DFT results

## glassy InGaZnO4, O atom (neighbours Zn at 1.89 Å (which has 4 O), Ga at 1.97 Å (4 O), In at 2.37 Å (6 O), In at 2.37 Å (6 O); 1.89 Å from the defect) at an O vacancy (charge 0; the missing O was bonded to 1 In and 2 Ga; nearest metals Ga at 1.6 Å, Ga at 1.8 Å, In at 2.3 Å, Zn at 2.9 Å and Zn at 3.0 Å)
r2SCAN with a full core hole results
remark: such values missed their lab check; a learned potential made the glass
shift of the onset of the O K-edge absorption (relative to the same atom without the defect): -0.45 eV
shift of the centroid of the O K-edge absorption (relative to the same atom without the defect): -0.17 eV